Calculated properties

Task: estimate the DFT-r2SCAN result for CsAuHgSe₂ (Cmme).
Answer: ρ 7.100 g/cm^3, ⟨dNN⟩ 2.753 angstrom, lattice parameter along the a axis 6.929 angstrom, lattice constant b 13.98 angstrom, c-axis lattice parameter 6.646 angstrom and Se-site bond distance averaged over the first neighbor shell 2.424 angstrom

Task: estimate the DFT-r2SCAN result for Ta₄Ru₂CoCu (Amm2).
Answer: ρ 14.26 g/cm^3, ⟨dNN⟩ 2.678 angstrom, lattice parameter along the a axis 3.092 angstrom, lattice constant b 6.330 angstrom, c-axis lattice parameter 12.47 angstrom and average Ta-site bond length (14 nearest neighbors) 2.887 angstrom